{"formula": "TiRu2Ta intermetallic", "sg": "P4/mmm, tetragonal", "xc": "DFT (PBE)", "volume per atom [Å3/atom]": 15}
{"formula": "zinc-blende AlP", "case": "+2% (001) biaxial strain", "xc": "DFT (PBEsol)", "calculated density [g/cm^3]": 2.309, "mean NN distance [Å]": 2.384, "minimum first-shell coordination distance d_min of P [Å]": 2.384, "longest P bond length in the first coordination shell [Å]": 2.384, "perpendicular strain ε_⊥ along the (001) normal [%]": -2.132, "experiment": "unstrained AlP (zincblende, F-43m): density = 2.424 g/cm³ (calculated from crystal structure)"}
{"formula": "NbRuPtTi", "sg": "P4mm", "xc": "r2SCAN meta-GGA", "remark": "doubtful", "density of states within about 0.2 eV of the Fermi energy [states/eV per atom]": 0.415}
{"formula": "CLi2N2", "sg": "I4/mmm, tetragonal", "case": "+2% axial strain along [001] at fixed cross-section", "xc": "r2SCAN meta-GGA", "orientationally averaged effective hole mass (harmonic average) [m0]": 1.166, "energy difference ΔE with respect to the unstrained lattice [meV/atom]": 1.874, "uniaxial stress (+ tensile, − compressive) [GPa]": 2.748}